First-principles data

r²SCAN gives monoclinic Co4Ni(20-1) surface (P21/m, #11) a surface energy of 2.40 J m⁻².
r2SCAN+rVV10 gives orthorhombic magnesium tantalate (Pbcn, #60) a heat of formation of -3.18 eV atom⁻¹.
r2SCAN+rVV10 gives monoclinic AlNiS4Sc (P2/c, #13) a heat of formation of -1.35 eV atom⁻¹.
r²SCAN predicts that hexagonal ReSiZr(11-21) surface (P-62m, #189) has a surface energy of 2.63 J m⁻².
r2SCAN+U predicts that tetragonal CaFeO2 (P-421m, #113) has a shear modulus G of 48 GPa and an E-modulus of 126 GPa.
r²SCAN gives monoclinic EuNb2V2 (P21/c, #14) a density ρ of 6.86 g/cm3, an energy relative to competing phases of 98 meV/atom, a cohesive energy E_c of 4.82 eV atom⁻¹ and a total density of states (TDOS) at E_F of 1.10 per eV per atom.
r²SCAN predicts that hexagonal NSc3(0001) surface (P6322, #182) has a surface energy of 1.28 J m⁻².
r2SCAN+rVV10 gives monoclinic H7LuMgTi (P21/c, #14) (remark: the magnetic order is undecided) a largest atom-resolved magnetic moment of 0.64 μ_B, a saturation magnetic polarisation J_s of 0.00 T, an unsigned degree of spin polarisation at E_F of 0.00 % and a ferromagnetic stabilization energy relative to the lowest competing magnetic order of -35 meV per magnetic atom.